Crystal	Space group	System	Functional	Remark	Result	measured
IrPd3	P21/m	(010) surface, 7.7 Å film	PW91	-	work function 5.22 eV	-
rhombohedral InCu3O2	R-3m	-	PBE	-	volume 16.6 Å³ per atom	-
monoclinic IrRuSe4	P21/c	-	MACE-MPA-0 (machine-learned potential)	-	transverse speed of sound in a polycrystal 3.330 km/s; elastic Debye temperature 417.4 K	-
monoclinic YScSi2O7	C2	substitutional N impurity at the O site (N_{O}) (site 4 of 4), 14.3% N	PBEsol	doubtful	largest spin moment on one atom 0.521 μB	-
tetragonal TaNb2C3(001) surface	I4/mmm	6.7 Å film	PET-OMat-S (machine-learned potential)	-	surface energy 1.24 J/m²	-
rhombohedral Al3InO6	R3	-	PBEsol+D3	-	volume 9.4 Å³ per atom	-
Si2GeO6	C2	-	MACE-MPA-0 (machine-learned potential)	-	volume 13.6 Å³ per atom	-
trigonal TaNbWP3	P3m1	substitutional vanadium impurity at the Ta site, 1 in 4	PBEsol	doubtful: it includes the strain energy of another functional's geometry	substitution energy 0.32 eV	-
rhombohedral SnGeTe2(11-20) surface	R3m	6.4 Å film	PBEsol	-	mean distance to the nearest neighbour 2.761 Å; distance between the film's outermost nuclei 4.367 Å; shortest distance between two atoms 2.560 Å	-
orthorhombic FeAlF5(100) surface	Immm	5.4 Å film	PBE	doubtful: it includes the strain energy of another functional's geometry	surface energy 0.78 J/m²	-
orthorhombic NiGe	Pnma	(001) surface, 5.7 Å film	PBEsol	-	mean distance to the nearest neighbour 2.317 Å; distance between the film's outermost nuclei 4.453 Å; shortest distance between two atoms 2.301 Å	-
GeSiO4	P21/c	(001) surface, 7.0 Å film	PBEsol+D3	-	electron affinity 4.24 eV	-
triclinic GaAl7N6P2	P1	neutral N vacancy defect (Vac_{N}) (site 5 of 6), 32-atom cell, from the pure elements	vdW-DF-C09	doubtful: it includes the strain energy of another functional's geometry	formation energy 4.16 eV	-
orthorhombic Ti3CN2(010) surface	Cmmm	6.4 Å film	r2SCAN	-	surface energy 1.64 J/m²	-
antifluorite potassium hexachloroplatinate	Fm-3m	-	PBEsol	-	mean electronic relative permittivity 3.443; long-wavelength refractive index (mean over directions) 1.855; birefringence (extraordinary less ordinary index) 0.000	refractive index 1.825 (at 589 nm, approximate)
trigonal GaAlPSb	P3m1	neutral Sb-on-P antisite defect (Sb_{P}), 36-atom cell	PBEsol0	-	calculated widest gap near the Fermi level 1.034 eV; calculated gap between filled and empty levels 1.034 eV	-
anhydrite (calcium sulfate)	-	neutral S vacancy defect (Vac_{S}), 36-atom cell, from the pure elements	PBE+D3	doubtful: it includes the strain energy of another functional's geometry	formation energy 13.47 eV	-
trigonal InGaN2	P3m1	neutral N vacancy defect (Vac_{N}) (site 4 of 8), 48-atom cell, from the pure elements	MACE-MPA-0 (machine-learned potential)	-	formation energy 1.10 eV	-
VFeB2	Amm2	Al substituting for Fe, 1 in 7	SevenNet-l3i5 (machine-learned potential)	-	substitution energy 0.57 eV	-
monoclinic MgMnS2(010) surface	Cm	7.3 Å film	SCAN	not the ground state; doubtful: it includes the strain energy of another functional's geometry	surface energy 0.58 J/m²	-
rhombohedral Mg2TiGeO6	R3	neutral Ge-on-Mg antisite defect (Ge_{Mg}) (site 1 of 2), 40-atom cell	r2SCAN	-	calculated widest gap near the Fermi level 2.147 eV; calculated gap between filled and empty levels 1.435 eV	-
orthorhombic InGaP2(110) surface	Pmn21	3.6 Å film	PBE0@PBE	-	calculated band gap 1.49 eV	bulk Ga0.5In0.5P (alloy, F-43m): band gap 1.9 eV (298 K, direct, random alloy (disordered Ga/In))
Al4PAsSb2	R3m	-	PBE	-	transverse speed of sound in a polycrystal 3.056 km/s; elastic Debye temperature 341.0 K	-
tetragonal zirconia(100) surface	-	5.4 Å film	PBE	-	calculated smallest direct gap 2.649 eV	ZrO2 (tetragonal, P42/nmc): smallest direct gap 5.87 eV (film, nanostructure, 5 nm layers in Al2O3 nanolaminate, Al2O3 absorption subtracted, optical transmission and reflection)